Task: estimate the r²SCAN+rVV10 result for VAg3Te4 in Pmn21.
Answer: distance between the nearest vanadium and tellurium atoms 2.49 angstrom and distance between the nearest silver and tellurium atoms 2.74 angstrom

Task: estimate the r²SCAN+rVV10 result for C36H16N4O2 in P-1.
Answer: distance between the nearest carbon and hydrogen atoms 1.08 angstrom, distance between the nearest carbon and oxygen atoms 1.22 angstrom, distance between the nearest carbon and nitrogen atoms 1.31 angstrom and nearest-neighbour C–C distance 1.38 angstrom

Task: estimate the r2SCAN meta-GGA result for GaCrV in P3m1.
Answer: distance between the nearest vanadium and chromium atoms 2.53 angstrom and distance between the nearest chromium and gallium atoms 2.61 angstrom

Task: estimate the r²SCAN+rVV10 result for C18H32N8O6PtS4 in P-1.
Answer: distance between the nearest nitrogen and hydrogen atoms 1.01 angstrom, distance between the nearest hydrogen and carbon atoms 1.09 angstrom, distance between the nearest carbon and oxygen atoms 1.23 angstrom, distance between the nearest nitrogen and carbon atoms 1.33 angstrom, distance between the nearest carbon and sulfur atoms 1.73 angstrom and distance between the nearest platinum and sulfur atoms 2.33 angstrom

Task: estimate the r2SCAN meta-GGA result for Na2MnTiSe4 in P2/m.
Answer: distance between the nearest titanium and selenium atoms 2.60 angstrom, distance between the nearest manganese and selenium atoms 2.63 angstrom and distance between the nearest sodium and selenium atoms 2.91 angstrom

Task: estimate the r2SCAN meta-GGA result for Pt2IrRhLa8 in P2/m.
Answer: distance between the nearest lanthanum and iridium atoms 2.85 angstrom, distance between the nearest lanthanum and rhodium atoms 2.85 angstrom and distance between the nearest lanthanum and platinum atoms 2.89 angstrom

Q: What does r2SCAN meta-GGA give for TiTe2O6 in P21/c?
A: The distance between the nearest tellurium and oxygen atoms is 1.86 angstrom and the distance between the nearest titanium and oxygen atoms is 1.94 angstrom.

Task: estimate the r²SCAN+rVV10 result for CuTi2Te4 in Fd-3m.
Answer: distance between the nearest copper and tellurium atoms 2.51 angstrom and distance between the nearest titanium and tellurium atoms 2.79 angstrom

Q: What does r2SCAN meta-GGA give for Ga4CuMn2 in I4/mmm?
A: The distance between the nearest copper and gallium atoms is 2.58 angstrom and the distance between the nearest manganese and gallium atoms is 2.58 angstrom.

Task: estimate the r2SCAN meta-GGA result for MnZn2Al in P4/mmm.
Answer: distance between the nearest manganese and aluminum atoms 2.67 angstrom and nearest-neighbour Zn–Zn distance 2.67 angstrom

Q: What does r2SCAN meta-GGA give for CoHo2Ge2 in C2/m?
A: The distance between the nearest cobalt and germanium atoms is 2.37 angstrom and the distance between the nearest holmium and germanium atoms is 2.88 angstrom.

Q: What does r²SCAN+rVV10 give for CuBiKBr5 in C2/c?
A: The distance between the nearest copper and bromine atoms is 2.41 angstrom, the distance between the nearest bismuth and bromine atoms is 2.84 angstrom and the distance between the nearest potassium and bromine atoms is 3.22 angstrom.